Computed values

[rev-vdW-DF2] dried a-SiO2 with strained, exposed Si and 1.4 × 10¹⁴ free OH groups per cm², band of the rock of CH3 bonded to Si (the 3rd highest in wavenumber of 3 such; one mode per cell) at the reacting site after the step O-H* + SiMe3(NMe2) → O-SiMe3* + HNMe2, slab model with a cell area of 1.5 nm² (remark: such values missed their lab check in r2SCAN+rVV10; one small patch, and a learned potential made the glass; the product may have lower forms): harmonic wavenumber = 662 cm-1